DFT results

a Si dangling bond (backed by two O and one Si) near the interface of SiO2 on Si(111), 1.4 Å into the amorphous SiO2 from interface 1, total charge 0, reaction: Si• + H2 → Si-H + H / r²SCAN+rVV10 + transition-state theory with a kT/h prefactor (remark: one path at one site in one model; the released atom ends up bonded, not free; an end point may not be fully relaxed; more than one step, with one saddle converged; the same calculation in HSE06 missed its lab check) / log10 of the zero-point-energy-corrected forward reaction frequency in Hz (s⁻¹) at 125 °C: 7.1 / log10 of the zero-point-energy-corrected forward reaction frequency in Hz (s⁻¹) at 400 °C: 9.7